{"formula": "InAs", "sg": "P6_3mc", "case": "Holt-type inversion domain boundary on (10-10), after a lateral shift from the ideal structure", "xc": "PBEsol on r²SCAN geometries", "remark": "not checked against measurements", "planar fault energy [mJ/m²]": 352}
{"formula": "bare Ru(0001)", "case": "reaction AlMe3 → C3H8Al* + H* (by C-H scission; AlMe3 = trimethylaluminium) at a full inhibitor layer of aniline (bound by aniline → C6H6N* + ½ H2; 1.9 per nm²), 1.57 nm² cell", "xc": "rev-vdW-DF2//r²SCAN+rVV10", "remark": "not checked against measurements; other bonds change too", "ΔE_rxn (separated reactants → adsorbed products) [eV]": -1.59}
{"formula": "aqueous cleavage of the Si-Si bond of SiH-Si at a corner of a ten-atom cage cut from silicon and capped with H, as on a (111) face (a cluster model of silicon) by F⁻", "case": "3 additional explicit H₂O, etchant at 1 mol L⁻¹, alternative pathway (associative) rather than the lowest found", "xc": "ωB97M-V/SMD//B3LYP-D4", "remark": "this method missed its lab check; rough, as a constrained structure stands in for a saddle", "activation free energy at 25 °C (largest rise from the reactants or any earlier minimum) [kJ/mol]": 108.4}
{"formula": "Si(111) with 100% of its topmost atoms present as Si–H (one H each)", "case": "band of the Si-H stretch of SiH bonded to three Si (one mode per cell) at the reacting site before the step Si-H* + HfCl4 → Si-HfCl3* + HCl, cell covering 1.2 square nanometres", "xc": "rev-vdW-DF2", "mean bond length ⟨r⟩ of the stretching bonds [angstrom]": 1.508}
{"formula": "shorted parallel-plate capacitor made of (0001)-oriented WZ ZnO and (111)-oriented, silicon-terminated CoSi2 electrodes", "case": "8 cation planes thick, fluorite-type CoSi2 strained to fit the film, abrupt single-domain model, planes counted from the interface that the polarization points away from", "xc": "r²SCAN+rVV10", "remark": "not checked against measurements; an electrode reconstructed", "g(E_F) for cation layer 1 [per eV per cation]": 0.013, "g(E_F) for cation layer 2 [per eV per cation]": 0.0076, "g(E_F) for cation layer 3 [per eV per cation]": 0.0063, "g(E_F) for cation layer 4 [per eV per cation]": 0.0054, "g(E_F) for cation layer 5 [per eV per cation]": 0.0042, "g(E_F) for cation layer 6 [per eV per cation]": 0.0030}
{"formula": "clean (111) facet of Pt", "case": "reaction MoCl5 → MoCl4* + Cl* at a full inhibitor layer of 3-hexyne (bound by hexyne → C6H9* + ½ H2; 3.0 per nm²), less one molecule per cell,, cell footprint 1.67 nm²", "xc": "r²SCAN+rVV10", "remark": "an unconfirmed saddle", "q_Bader of the reacting Mo atom at the transition state [e]": 1.74, "q_Bader of the reacting Cl atom at the transition state [e]": -0.44}
{"formula": "Ta2N", "sg": "P-3m1", "case": "randomly distributed S_N substitutional defects, N-site fraction 36%, overall site fraction 12.1/100", "xc": "DFT (PBEsol)", "root mean square deviation (RMSD) of atomic positions from the lattice sites [angstrom]": 0.17, "largest principal strain against the perfect crystal at equal volume (in any cell, uncertain by up to 2 points) [%]": 1.0}
{"formula": "Li-Ta co-doped wurtzite GaN with 8.33% Li and 8.33% Ta on the cation sites", "case": "zero external stress, random alloy modelled by one Ga40Li4Ta4N48 SQS", "xc": "HSE06 hybrid DFT", "remark": "not checked against measurements", "static k value perpendicular to the c-axis at fixed strain": 10.42, "static relative permittivity ε_r along c at constant strain": 14.63}
{"formula": "HNMe2 adsorbed on bare MgO(100)", "case": "molecularly adsorbed at 0.71 per nm²", "xc": "ωB97M-V//r²SCAN+rVV10", "energy of adsorption, negative when adsorption is favorable [eV]": -0.86}
{"formula": "In-Gd co-doped wurtzite AlN with 16.7% In and 16.7% Gd on the cation sites", "case": "zero stress, one Al32In8Gd8N48 special quasirandom structure (SQS), single-domain", "xc": "r²SCAN+rVV10", "remark": "not checked against measurements", "elastic stiffness constant C11 [GPa]": 281, "elastic stiffness constant C12 [GPa]": 130, "elastic stiffness constant C13 [GPa]": 112, "elastic stiffness constant C33 [GPa]": 282, "elastic stiffness constant C44 [GPa]": 78}
{"formula": "Cu2O", "sg": "Pn-3m", "case": "substitutional Zr on the Cu site (ZrCu)", "xc": "r²SCAN with HSE06 band edges", "remark": "an unsure finite-size correction", "E_ZPL (electron capture, initial charge +3) [eV]": 1.38, "lattice relaxation energy for electron capture by the +3 charge state [eV]": 0.01, "emission FWHM at 300 K for electron capture in charge state +3 [eV]": 0.06}
{"formula": "HfVP", "sg": "Pnma", "case": "r²SCAN geometry, b < a < c setting", "xc": "DFT (PBEsol)", "G/A (ballistic) across (111) [×10¹⁵ S/m²]": 0.361}
{"formula": "HCl on TiN(111) covered by a full layer of F at the positions the next N atoms would take", "case": "molecularly adsorbed at 1.08 per nm²", "xc": "rev-vdW-DF2", "remark": "not checked against measurements; an idealized termination", "energy of adsorption, negative when adsorption is favorable [eV]": -0.12}
{"formula": "isolated Cu adatom on W(110) whose top layer contains Au at a fraction of 1/4", "xc": "transition-state theory on RPBE with r²SCAN+rVV10's prefactor", "remark": "not checked against measurements; the added element's arrangement is assumed", "rate constant k_hop(25 °C) per path, easiest direction [s⁻¹]": 300, "rate constant k_hop(100 °C) per path, easiest direction [s⁻¹]": 29000, "rate constant k_hop(250 °C) per path, easiest direction [s⁻¹]": 5.1e+06, "rate constant k_hop(400 °C) per path, easiest direction [s⁻¹]": 9.1e+07}
{"formula": "amorphous In-Ga mixed oxide with a molar In-to-Ga ratio of 2:1", "case": "O atom (bonded to 2 In and 1 Ga; 3.85 Å from the defect) at interstitial H (charge -1; as a hydroxyl; nearest metals Ga at 2.3 Å, In at 2.6 Å, Ga at 2.7 Å, In at 3.0 Å and Ga at 3.5 Å)", "xc": "r2SCAN meta-GGA", "remark": "not checked against measurements; a learned potential made the glass; it may ionize in a larger cell; metals trap two of the electrons, and in HSE06 such forms are almost never as stable as charge +1; includes a lasting rearrangement of the glass; without the cell's charged background, about 0.2 eV higher per unit of positive charge; with the core hole its sign may differ", "initial-state O 1s core-level binding energy shift relative to the O average in the defect-free film [eV]": -0.04, "O 1s BE shift (initial state only, same atom, defective minus pristine) [eV]": -0.02}
{"formula": "amorphous In-Zn mixed oxide with a molar In-to-Zn ratio of 1:1", "case": "O atom (neighbours Zn at 1.92 Å (which has 4 O), In at 2.15 Å (5 O), In at 2.39 Å (6 O), In at 2.41 Å (6 O)), no defects, quench #4, broadening = 1 eV, energy calibrated to expt. ZnO peak", "xc": "r²SCAN with half a core hole", "remark": "such values missed their lab check; a learned potential made the glass", "onset energy of the oxygen K-edge NEXAFS spectrum at the 0.25 Mb level [eV]": 531.02, "centre of gravity of the oxygen K-edge X-ray absorption spectrum over 528–548 eV [eV]": 538.14, "position of the 1st of 3 absorption peaks at the O K edge [eV]": 533.2, "O K-edge XAS peak position (peak 2 of 3) [eV]": 536.7, "O K-edge XANES peak position (peak 3 of 3) [eV]": 539.4}